Calculated properties

According to r2SCAN, YZn2In (Pmma) has a bare intraband plasma frequency ħω_p of 3.72 eV, a minimum principal-axis bare plasma energy ħω_p,min of 3.37 eV, a lowest volume plasmon energy Ep of 12.68 eV, a −Re(ε)/Im(ε) at a wavelength of 633 nm of 0.10, a solar-weighted absorptance of an optically thick sample of 38 % and a visible light transmittance of a 10 nm film of 17 %.

At the r2SCAN level, rhombohedral NiGaGe (R-3m, no. 166) shows a bare intraband plasma frequency ħω_p of 7.09 eV, a minimum principal-axis bare plasma energy ħω_p,min of 6.86 eV, a lowest volume plasmon energy Ep of 16.86 eV, a solar-weighted absorptance of an optically thick sample of 34 %, a visible light transmittance of a 10 nm film of 24 % and a hyperbolic window width of 0.00 eV.

According to r2SCAN, rhombohedral Ba2Pd6GaB (R-3m, no. 166) has a bare intraband plasma frequency ħω_p of 3.19 eV, a minimum principal-axis bare plasma energy ħω_p,min of 2.85 eV, a lowest volume plasmon energy Ep of 11.11 eV, a solar-weighted absorptance of an optically thick sample of 48 %, a visible light transmittance of a 10 nm film of 27 % and a hyperbolic window width of 0.00 eV.

According to r2SCAN, hexagonal BaNi2Ga (P63/mmc, no. 194) has a bare intraband plasma frequency ħω_p of 3.83 eV, a minimum principal-axis bare plasma energy ħω_p,min of 1.63 eV, a lowest volume plasmon energy Ep of 10.14 eV, a −Re(ε)/Im(ε) at a wavelength of 633 nm of 0.11, a solar-weighted absorptance of an optically thick sample of 44 % and a visible light transmittance of a 10 nm film of 35 %.

According to r2SCAN, monoclinic Zn3GaAl (C2/m, no. 12) has a bare intraband plasma frequency ħω_p of 6.99 eV, a minimum principal-axis bare plasma energy ħω_p,min of 6.77 eV, a lowest volume plasmon energy Ep of 13.46 eV, a −Re(ε)/Im(ε) at a wavelength of 633 nm of 1.1, a solar-weighted absorptance of an optically thick sample of 17 % and a visible light transmittance of a 10 nm film of 9 %.

According to r2SCAN, rhombohedral Sr3Au8Bi (R3m, no. 160) has a bare intraband plasma frequency ħω_p of 2.82 eV, a minimum principal-axis bare plasma energy ħω_p,min of 1.78 eV, a −Re(ε)/Im(ε) at a wavelength of 633 nm of 0.42, a solar-weighted absorptance of an optically thick sample of 37 %, a visible light transmittance of a 10 nm film of 30 % and a hyperbolic window width of 0.00 eV.

According to r2SCAN, orthorhombic RhInSn2 (Cmcm, no. 63) has a bare intraband plasma frequency ħω_p of 3.79 eV, a minimum principal-axis bare plasma energy ħω_p,min of 3.49 eV, a lowest volume plasmon energy Ep of 14.36 eV, a −Re(ε)/Im(ε) at a wavelength of 633 nm of 0.04, a solar-weighted absorptance of an optically thick sample of 40 % and a visible light transmittance of a 10 nm film of 17 %.

At the r2SCAN level, Lu3TlN (Pm-3m) shows a bare intraband plasma frequency ħω_p of 3.36 eV, a lowest volume plasmon energy Ep of 0.74 eV, an interband transition threshold of 0.97 eV, a photon-energy span of the clear window above the plasmon of 0.23 eV, a solar-weighted absorptance of an optically thick sample of 53 % and a visible light transmittance of a 10 nm film of 22 %.